Ag2S (Cmcm), (100) surface, 4.6 Å film by PBE → valence band maximum below the vacuum level 5.61 eV
InGaO3 (R3c), (11-20) surface, 5.3 Å film by PBEsol → E_surf 1.23 J/m²
Al2CoRh (P4/mmm, tetragonal) by WC → DOS near EF (about ±0.2 eV) 0.354 states/eV per atom, mean carrier speed at the Fermi energy 3.569 10⁵ m/s, DOS spin polarization near EF 24.67 %, largest single-site spin moment (m_max) 0.281 Bohr magnetons
GeSnW (C2/m, monoclinic), (100) surface, 4.3-Å-thick slab by PET-OMAD-S (machine-learned potential) → E_surf 1.22 J/m²
InP, (110)-oriented film, thickness ≈ 12 Å, Sb substituted for the outermost P by LDA → valence band maximum below the vacuum level 4.42 eV
NiPtRu2 (P4mm, tetragonal) by PBEsol → DOS near EF (about ±0.2 eV) 1.250 states/eV per atom, mean carrier speed at the Fermi energy 3.663 10⁵ m/s
Ga3InSe3Te (P3m1, trigonal), neutral vacant gallium site (VGa) (site 3 of 3), +2% biaxial epitaxial strain on (0001) (ordered-phase indexing), 32-atom simulation cell, elemental phases as reference by PET-OMAD-S (machine-learned potential) (remark: doubtful: it includes the strain energy of another functional's geometry) → E_f 2.29 eV
rock salt CHf (Fm-3m, cubic), silicon at the carbon position (SiC), 1/27 substitution by r2SCAN (remark: doubtful) → ΔE_sub 3.33 eV
CaH4Rb2, (001)-oriented film, thickness ≈ 15 Å, Br substituted for the outermost H by HSE06 → valence band maximum below the vacuum level 6.60 eV
O5TaV (P21/m, monoclinic), (010) surface, 5.6-Å-thick slab by LDA+U → CBM depth below vacuum 4.85 eV
La2Ni8AlGa (P-6m2) by PBEsol → aggregate shear-wave velocity VS 2.751 km/s, elastic Debye temperature θD 376.1 K
Mo3NbW2 (Cmm2, orthorhombic) by PET-OMat-S (machine-learned potential) → lowest Γ-point phonon frequency excluding acoustic modes (imaginary reported as negative) 66.80 cm⁻¹
S4SnZr (P2/m, monoclinic), two-dimensional structure, 2L by PBEsol → CBM depth below vacuum 6.52 eV
GeSb2Se4 (R3m, rhombohedral), two-dimensional structure, 2L by rev-vdW-DF2 → mean nearest-neighbor separation 2.788 angstrom, thickness d from the bottommost to the topmost atom 23.54 angstrom, mean layer spacing 13.08 angstrom
Li2ZnSi2O6 (P2) by rigid-ion Morse (force field) → frequency of the highest optical mode at Γ in the computed cell 1043 cm⁻¹
AlH3 (R-3c, rhombohedral), (11-20) surface, 6.7-Å-thick slab by AM05 → valence band maximum below the vacuum level 6.25 eV
CuZnSe2 (R3m), P substituting for Se (next to 3 Cu and 1 Zn), 12.5% P by PBEsol → a-axis lattice constant 3.867 angstrom, c 19.11 angstrom, average distance from the impurity site to the 4 nearest atoms 2.265 angstrom, relative variation of the volume per atom -1.861 %
LiNaNbS6Ta (R3, rhombohedral) by PBE → theoretical density 3.951 g/cm³, mean nearest-neighbor separation 2.390 angstrom, a-axis lattice constant 6.524 angstrom, c 16.97 angstrom, average distance from Li to its 6 nearest neighbors 2.650 angstrom, average distance from Na to its 6 nearest neighbors 2.837 angstrom
BaHgPb (C2/m), Sr substituting for Ba, 25% Sr by PBE → DOS near EF (about ±0.4 eV) 0.356 states/eV per atom
SrCaTiSnO6 (Pmmm) by PBEsol → V/N 12.4 A^3/atom
Al8P3As5 (Pm) by r2SCAN → theoretical largest energy gap near the Fermi level 1.645 eV, theoretical E_gap (HOMO-LUMO) 1.645 eV
anti-CdCl2-type CY2, (11-20) surface, 3.6-Å-thick slab by LDA → theoretical electronic band gap 0.00 eV [measured: bulk CY2 (R-3m): band gap 0 eV (metallic, no gap)]
chalcopyrite As2SnZn (I-42d, tetragonal), (110) surface, 6.2-Å-thick slab by WC → CBM depth below vacuum 4.84 eV
ZrSiS (P4/nmm), (100) surface, 7.0 Å film by PET-OMAD-S (machine-learned potential) → E_surf 1.70 J/m²
WMoS4 (P-6m2), As substituting for S (next to 3 W), under -3% of biaxial strain in the (0001) plane, 25% As by LDA → theoretical E_gap (HOMO-LUMO) 0.000 eV
ordered In0.2Al0.8P (Cm, monoclinic), neutral aluminum self-interstitial (Al_{i}), 30-atom host supercell by PBE (remark: doubtful) → net magnetic moment of the simulation cell (spin only) 0.338 Bohr magnetons, largest single-site spin moment (m_max) 0.008 Bohr magnetons
YMnSi (P4/nmm), (100) surface, 5.8 Å film by PBEsol → mean nearest-neighbor separation 2.520 angstrom, film thickness t from the outermost nuclear positions 3.978 angstrom, minimum nearest-neighbour distance 2.346 angstrom
AlCo (C2/m, monoclinic), (010) surface, 3.9-Å-thick slab by PBE → E_vac − EF 4.49 eV
ordered Sn0.2Si0.8 (Cm, monoclinic), neutral vacant silicon site (VSi) (site 5 of 8), 30-atom cell, Si-rich growth conditions by SevenNet-l3i5 (machine-learned potential) → E_f 2.82 eV
AlO3Ti (R3c, rhombohedral) by BLYP (remark: doubtful: it includes the strain energy of another functional's geometry) → E_mix (ref. Al2O3 and Ti2O3, both R-3c) 114.4 meV atom⁻¹
lacunar spinel GaNb4Se8 by LAK (remark: doubtful) → DOS near EF (about ±0.4 eV) 0.470 states/eV per atom
K2Au2GeSe4 (Fddd), (010) surface, 7.0 Å film by LDA → valence band maximum below the vacuum level 5.31 eV